First-principles data

Within DFT-r2SCAN, nitrogen substituting for oxygen in amorphous InGaZnO4 (O position with first-shell Ga at 1.84, 1.88 Å and Zn at 2.03 Å in the undefected host, E_F at the CB minimum, (1/2)N2 and (1/2)O2 as energy references) (remark: a learned potential made the glass; not checked against measurements, and a related check on crystals missed; one site in one model) is found to have a ΔE_f (charge +1) of 5.54 eV and a ΔE_f (charge -1) of 4.12 eV.